LiCaMnH8 (I-4, tetragonal); r²SCAN shifted to the HSE06 gap; long-wavelength limit of the optical refractive index n∞: 1.90; optical permittivity ε_opt: 3.62; real refractive index (589 nm): 1.94; zero-frequency electronic birefringence Δn(0): 0.021; optical anisotropy Δn (589 nm): 0.020; reciprocal dispersive power: 32
Y2ZrSi2 (P4/mbm, tetragonal); DFT (r2SCAN); Y-site Vzz: 0.29 ×10²¹ V/m²; ηQ(Y): 0.51; Zr-site Vzz: 5.63 ×10²¹ V/m²; ηQ(Zr): 0.00; magnitude of CQ(Zr): 23.9 MHz; maximum zirconium nuclear quadrupole resonance (NQR) frequency: 7.18 MHz